First-principles data

Task: estimate the DFT (LDA) result for a neutral vacancy on the Cd sublattice (site 2 of 3) in Cd$_3$Pb$_3$S$_5$Se [P1] (24-atom host supercell).
Answer: calculated widest gap near the Fermi level 0.711 eV and calculated gap between filled and empty levels 0.000 eV

Task: estimate the HSE06+D3(BJ) result for stibnite Sb2S3 [Pnma].
Answer: calculated widest gap near the Fermi level 1.894 eV and calculated gap between filled and empty levels 1.894 eV
When it is measured, the band gap is 1.7 eV (0 K).

Q: What does HISS give for O-site N (next to 3 Al and 1 Mg) in Al$_3$GaMg$_2$O$_8$ [R3m] (site fraction 1/32) (remark: doubtful)?
A: The calculated widest gap near the Fermi level is 3.534 eV.

Task: estimate the DFT-HSE06 result for K substituting for Sr in SrLaAuSTe2 [Cmcm] (1 in 6) (remark: doubtful: the cells may differ in a second way, such as a distortion that only some of them made, so their differences needn't come from the stated change).
Answer: calculated widest gap near the Fermi level 1.427 eV and calculated gap between filled and empty levels 0.000 eV

Task: estimate the DFT-HSE06 result for AsP$_3$ [R3].
Answer: calculated widest gap near the Fermi level 1.802 eV and calculated gap between filled and empty levels 1.802 eV

Task: estimate the mTASK result for O-site S in spinel ZnSc$_2$O$_4$ (x_S = 3.12%).
Answer: calculated widest gap near the Fermi level 4.156 eV and calculated gap between filled and empty levels 4.156 eV

Task: estimate the MS-B86bl result for SnTi$_2$Ba$_3$O$_9$ [Cmm2].
Answer: calculated widest gap near the Fermi level 2.789 eV and calculated gap between filled and empty levels 2.789 eV

Q: What does B3PW91 give for InSbTe$_2$ [R3m]?
A: The calculated widest gap near the Fermi level is 0.617 eV and the calculated gap between filled and empty levels is 0.617 eV.

Q: What does WC give for Rb-site Ba in TlRbBr$_3$ [R-3] (site fraction 1/6)?
A: The calculated widest gap near the Fermi level is 1.751 eV and the calculated gap between filled and empty levels is 0.000 eV.

Task: estimate the DFT-HSE06 result for a neutral vacancy on the W sublattice (6-fold site) in W$_2$AgYO$_8$ [C2/m] (24-atom host supercell).
Answer: calculated widest gap near the Fermi level 1.700 eV, calculated gap between filled and empty levels 1.700 eV, net spin moment of the cell 2 μB and largest spin moment on one atom 0.632 μB

Task: estimate the DD-r2SCANH result for PbK$_2$O$_2$ [P-1].
Answer: calculated widest gap near the Fermi level 3.857 eV and calculated gap between filled and empty levels 3.857 eV

Task: estimate the GW (G0W0 from r2SCAN) result for a neutral Cl vacancy in Cs2HfF4Cl2 [C2/m] (36-atom cell).
Answer: calculated widest gap near the Fermi level 4.537 eV and calculated gap between filled and empty levels 3.355 eV